Computed values

ScAu6Zn [C2/m] (C2/m order) was studied in MACE-MPA-0 (machine-learned potential), where its bulk modulus equals 116 GPa.
tetragonal CFN [P4/nmm] was studied in DSH, where its theoretical smallest direct gap equals 11.07 eV.
Within r2SCAN meta-GGA, orthorhombic Ta3O8 [Pmma] (-1.5% uniaxial strain along [010]) is found to have a longest distance from O to its first shell of neighbours of 2.124 Å and a mean transverse strain of 0.223 %.
Within PET-MAD-S 1.6 (machine-learned potential), tetragonal CoTa2 [I4/mcm] (-1% biaxial strain in the (110) plane) is found to have an energy relative to the unstrained cell of 2.550 meV/atom and a mean in-plane stress, positive in tension of -2.765 GPa.
monoclinic InTlCl6 [C2] (-1.2% biaxial strain in the (001) plane) was studied in HSE06+D3, where its electron effective mass equals 0.85 m_e.
Within HSE12s, Pb2Lu2ZnW2O12 [R-3] is found to have a theoretical band gap of 3.78 eV.
monoclinic SnZn2Au8 [C2/m] was studied in WC, where its density of states within about 0.4 eV of the Fermi level equals 0.267 states/eV per atom.
Within vdW-DF-cx, tetragonal Cs3AlF6 (tricesium hexafluoroaluminate) [I4/mmm] is found to have a hole mass (harmonic mean over directions) of 3.760 m_e.
TiVO4 [Cmmm] was studied in HSE06 hybrid DFT, where its largest spin moment on one atom equals 0.939 μB.
tetragonal NiFr2H4 [I4/mmm] was studied in DFT (PBEsol), where its lowest optical phonon at the zone centre (negative if imaginary) equals 25.44 cm⁻¹.
hexagonal TaC (tantalum monocarbide) [P-62m] (-3% biaxial strain in the (10-10) plane) was studied in r2SCAN meta-GGA, where its density of states within about 0.2 eV of the Fermi level equals 0.555 states/eV per atom, its energy relative to the unstrained cell equals 21.06 meV/atom and its mean in-plane stress, positive in tension equals -10.65 GPa.
Within PET-MAD-S 1.6+D3(BJ) (machine-learned potential), tetragonal HgZn2MgS4 [I-4] (remark: without LO-TO splitting) is found to have a highest zone-center phonon of 353 cm-1.